Simulation summary

PdSnS2 (R-3m), keeping the PdSnSe2 lattice; WC; calculated band gap 0.00 eV
NbZn (P4/mmm); DFT-r2SCAN; formation enthalpy -0.12 eV per atom
Ca2MgSi3 (R-3m); DFT-HSE06; formation enthalpy -0.26 eV per atom
ScYPt2 (P4/mmm); PET-MAD-S 1.6 (machine-learned potential) (remark: without LO-TO splitting); highest optical phonon frequency at Γ 242 1/cm
LiYBr4 (C2/m); DFT (LDA); calculated lowest direct band-gap energy E_dir 2.999 eV
La2Pt4ZnAg3 (C222), (100) plane strained biaxially by +1%; DFT-PBEsol; mean atomic volume 20.0 Å³ per atom
Cd2HgSeTe2 (C2); DFT-PBEsol; mean atomic volume 28.2 Å³ per atom
Li2PbBr4 (C2/m); LAK (remark: doubtful: it includes the strain energy of another functional's geometry); formation enthalpy -1.61 eV per atom
MgAl2Se4 (I-42m), +3% biaxial strain in the (001) plane; DD-r²SCANH; calculated band gap 3.64 eV
SrLaAgSe3 (Cmcm); DFT-r2SCAN; m_e* 0.94 mₑ
BaIr (R-3m), at 4 GPa; DFT-r2SCAN; mean Fermi speed 2.713 10⁵ m/s; largest on-site spin moment 0.000 Bohr magnetons
Pt3TeSSe4 (P3m1); MS0; electronic density of states near the Fermi level (within about 0.2 eV) 0.192 states/eV per atom
ZrW2Si6 (C222); MS1; calculated band gap 0.00 eV
Lu2CrO6 (I-42m); PET-MAD-S 1.6 (machine-learned potential); C44 26.68 GPa; ν (Hill average) 0.361; polycrystalline longitudinal sound velocity 5.157 km/s; v_t (polycrystal) 2.402 km/s; elastic Debye temperature θ_D 344.5 K
LiBSe2 (I-42d), pressure: 4.5 GPa; BLYP; mean atomic volume 17.5 Å³ per atom
Zr4Si2CN (P-3m1); DFT (LDA); mean atomic volume 15.2 Å³ per atom